{"formula": "ZrWN2", "sg": "Pnma", "xc": "r²SCAN", "bulk modulus [GPa]": 302}